Calculated properties

[a mean-field microkinetic model on rev-vdW-DF2 (worse than guessing on published processes)] thermal ALD of Ni2Al3 on Al-terminated Ni2Al3(10-11) from Ni(Me-amd)2, then Al(C2H5)3, doses: 10 Pa for 2 s then 100 Pa for 10 s, with 5 s purges, Me-amd: N,N'-dimethylacetamidinate (remark: this model missed its lab check; growth from the precursor alone may be false; the precursor already loosens a ligand as it lands; the model has no sink for the precursor's carbon, so any that stays limits growth; saturation is unsure, as dense layers rebuild the surface; no growth of Ni2Al3, with solid C favoured; that may be false, as this functional puts deposition too far uphill; the co-reactant alone keeps depositing its own metal; a gap in growth may be false, as a full layer can jam in the model): net Al growth per cycle (200 °C) = 0.00 atoms/nm², net Ni growth per cycle (200 °C) = 0.00 atoms/nm²
[a mean-field microkinetic model on RPBE//rev-vdW-DF2 (worse than guessing on published processes)] thermal ALD of CuAl2 on Al/Cu-terminated θ-CuAl2(101) from Cu(hfac)(cod), then Al(CH3)3, then H2, doses: 10 Pa for 2 s then 100 Pa for 10 s then 100 Pa for 10 s, with 5 s purges, cod: 1,5-cyclooctadiene, hfac: hexafluoroacetylacetonate (remark: this model missed its lab check; the precursor already loosens a ligand as it lands; the model has no sink for the precursor's carbon, so any that stays limits growth; saturation is unsure, as dense layers rebuild the surface; no growth of CuAl2, with solid Al2O3 favoured; that may be false, as this functional puts deposition too far uphill; the co-reactant alone keeps depositing its own metal): net Al growth per cycle (300 °C) = 0.26 atoms/nm², net Cu growth per cycle (300 °C) = 0.00 atoms/nm²
[a mean-field microkinetic model on r2SCAN+rVV10//rev-vdW-DF2 (worse than guessing on published processes)] thermal ALD of CuAl on Al/Cu-terminated η2-CuAl(001) (axes b < c < a) from [Cu(iPr-amd)]2, then AlH3(N(CH3)3), doses: 10 Pa for 2 s then 100 Pa for 10 s, with 5 s purges, iPr-amd: N,N'-diisopropylacetamidinate (remark: this model missed its lab check; growth from the precursor alone may be false; the precursor already loosens a ligand as it lands; the model has no sink for the precursor's carbon, so any that stays limits growth; growth, off the film's composition; the co-reactant alone keeps depositing its own metal): net Al growth per cycle (100 °C) = 0.57 atoms/nm², net Cu growth per cycle (100 °C) = 0.20 atoms/nm²